First-principles data

As1 F5 Fr2 O1 (I4mm, No. 107), -0.8% uniaxial strain along [110] | r²SCAN (remark: doubtful) | directionally averaged hole effective mass (harmonic mean): 2.800 m0
Lu2 S2 Te1 (Immm, No. 71) | r²SCAN | directionally averaged hole effective mass (harmonic mean): 0.333 m0
2H-zinc(II) selenide, +1.5% uniaxial strain along [11-20] | SOGGA11 | directionally averaged hole effective mass (harmonic mean): 0.312 m0 | strain-induced change in total energy: 0.906 meV atom⁻¹ | uniaxial stress (tension positive): 0.967 GPa; vs observed: unstrained ZnSe (F-43m): hole mass = 0.6 m_e (density-of-states)
SiO<sub>2</sub> (silicon dioxide) (P6<sub>3</sub>22, No. 182), -2% uniaxial strain along [1-100] | r²SCAN (remark: doubtful) | directionally averaged hole effective mass (harmonic mean): 1.692 m0
C<sub>4</sub>H<sub>6</sub>N<sub>6</sub>O<sub>3</sub> (C2/c, No. 15) | EV93 (remark: doubtful) | directionally averaged hole effective mass (harmonic mean): 4.332 m0
Ge4 S7 Sb2 (R-3m, No. 166), -1% uniaxial strain along [1-100] | rev-vdW-DF2 (remark: doubtful) | directionally averaged hole effective mass (harmonic mean): 0.206 m0
Br6 Cs1 Ga1 (P1, No. 1) | r²SCAN (remark: doubtful) | directionally averaged hole effective mass (harmonic mean): 2.001 m0
P8 Si1 Sn3 Zn4 (C2, No. 5), +2.4% biaxial strain in the (001) plane | r²SCAN | directionally averaged hole effective mass (harmonic mean): 0.209 m0 | strain-induced change in total energy: 12.52 meV atom⁻¹ | mean biaxial stress (tension positive): 3.803 GPa